Simulation summary

BEEF-vdW on rev-vdW-DF2 geometries gives an ordered monolayer of the phosphonic acid C6H7O3P (R-PO(OH)2 → RPO3H* + ½ H2, R = phenyl) on Ta-terminated (0001) face of θ-TaN (coverage 3.36 molecules nm⁻², 1 per surface cell) (remark: not checked against measurements) a bare-surface work function Φ0 of 5.25 eV. optB88-vdW on rev-vdW-DF2 geometries predicts that an ordered monolayer of the alcohol C18H38O (R-OH → RO* + ½ H2, R = octadecyl) on Au(111) (clean surface) (coverage 4.58 molecules nm⁻², 1 per surface cell) (remark: not checked against measurements; noisy by about 0.05 eV; without the herringbone reconstruction) has a bare-surface work function Φ0 of 5.48 eV. optB88-vdW on rev-vdW-DF2 geometries predicts that an ordered monolayer of the carboxylic acid C13H23F3O2 (R-COOH → RCOO* + ½ H2, R = 12,12,12-trifluorododecyl) on Ir(111) (clean surface) (coverage 4.49 molecules nm⁻², 2 per surface cell) (remark: not checked against measurements; noisy by about 0.05 eV) has a bare-surface work function Φ0 of 5.77 eV. r2SCAN+rVV10 on rev-vdW-DF2 geometries gives an ordered monolayer of the thiol C11H22S (R-SH → RS* + ½ H2, R = undec-10-enyl) on Ag(111) (clean surface) (coverage 3.97 molecules nm⁻², 2 per surface cell) (remark: not checked against measurements) a bare-surface work function Φ0 of 4.55 eV. optB88-vdW on rev-vdW-DF2 geometries gives an ordered monolayer of the phosphonic acid C6H7O3P (R-PO(OH)2 → RPO3H* + ½ H2, R = phenyl) on bare (110)-oriented NiAl surface (coverage 4.33 molecules nm⁻², 2 per surface cell) (remark: not checked against measurements; noisy by about 0.05 eV) a bare-surface work function Φ0 of 4.87 eV. BEEF-vdW on rev-vdW-DF2 geometries predicts that an ordered monolayer of the carboxylic acid C12H24O2 (R-COOH → RCOO* + ½ H2, R = undecyl) on Ta(110) (clean surface) (coverage 4.35 molecules nm⁻², 1 per surface cell) (remark: not checked against measurements) has a bare-surface work function Φ0 of 5.01 eV. optB88-vdW on rev-vdW-DF2 geometries predicts that an ordered monolayer of the phosphonic acid C12H27O3P (R-PO(OH)2 → RPO3H* + ½ H2, R = dodecyl) on Pt(111) (clean surface) (coverage 3.75 molecules nm⁻², 1 per surface cell) (remark: not checked against measurements; noisy by about 0.05 eV) has a bare-surface work function Φ0 of 6.00 eV. r2SCAN+rVV10 on rev-vdW-DF2 geometries predicts that an ordered monolayer of the carboxylic acid C9H18O2 (R-COOH → RCOO* + ½ H2, R = octyl) on Al(111) (clean surface) (coverage 3.63 molecules nm⁻², 1 per surface cell) (remark: not checked against measurements) has a bare-surface work function Φ0 of 4.17 eV. optB88-vdW on rev-vdW-DF2 geometries predicts that an ordered monolayer of the carboxylic acid C12H22O2 (R-COOH → RCOO* + ½ H2, R = undec-10-enyl) on Mo(110) (clean surface) (coverage 4.09 molecules nm⁻², 2 per surface cell) (remark: not checked against measurements; noisy by about 0.05 eV) has a bare-surface work function Φ0 of 4.85 eV. BEEF-vdW on rev-vdW-DF2 geometries gives an ordered monolayer of the phosphonic acid C4H11O3P (R-PO(OH)2 → RPO3H* + H*, R = butyl, H* on a surface anion) on bare (110)-oriented RuO₂ surface (coverage 3.4 molecules nm⁻², 2 per surface cell) (remark: not checked against measurements; r2SCAN+rVV10's magnetism here may be an artefact) a bare-surface work function Φ0 of 5.79 eV. optB88-vdW on rev-vdW-DF2 geometries gives an ordered monolayer of the thiol C11H24S (R-SH → RS* + ½ H2, R = undecyl) on bare (110)-oriented RuAl surface (coverage 3.19 molecules nm⁻², 2 per surface cell) (remark: not checked against measurements; r2SCAN+rVV10's magnetism here may be an artefact; noisy by about 0.05 eV) a bare-surface work function Φ0 of 4.92 eV. optB88-vdW on rev-vdW-DF2 geometries gives an ordered monolayer of the amine C8H19N (R-NH2 → RNH2*, R = octyl) on Re(0001) (clean surface) (coverage 4.36 molecules nm⁻², 2 per surface cell) (remark: not checked against measurements; noisy by about 0.05 eV) a bare-surface work function Φ0 of 5.26 eV. optB88-vdW on rev-vdW-DF2 geometries gives an ordered monolayer of the amine C10H6F17N (R-NH2 → RNH2*, R = 1H,1H,2H,2H-perfluorodecyl) on bare CoSi2(111), ending in a Si-Co-Si trilayer (2.73 molecules per nm², 1 per cell) (remark: not checked against measurements; noisy by about 0.05 eV) a bare-surface work function Φ0 of 5.31 eV. r2SCAN+rVV10 on rev-vdW-DF2 geometries gives an ordered monolayer of the amine C6H7N (R-NH2 → RNH2*, R = phenyl) on bare (001) face of tetragonal W₂N adopting the β-Mo₂N structure (coverage 3.64 molecules nm⁻², 2 per surface cell) (remark: not checked against measurements) a bare-surface work function Φ0 of 3.92 eV.